Simulation summary

| Compound | Symmetry | System | Method | E_vac − EF [eV] |
|---|---|---|---|---|
| PdAg4Sn | C2/m | (0 1 0) surface plane, thickness t = 4.3 Å | r2SCAN | 4.27 |
| Zr4RhGe | I422 | (1 0 0) surface plane, thickness t = 6.5 Å | HISS+SOC | 3.09 |